{"formula": "the reaction Ti(NH)Br2* → TiBr2* + NH* on N/Ti-terminated TiN(100)", "xc": "rev-vdW-DF2", "remark": "the saddle has no imaginary mode on a rigid slab; the barrier may be too low, as DFT didn't follow the whole path", "d(Ti–N) at the transition state for the bond being cleaved [Å]": 3.43, "Q_ads^TS (Bader, net) [e]": -0.90, "ZPE difference between transition state and initial state [eV]": -0.01}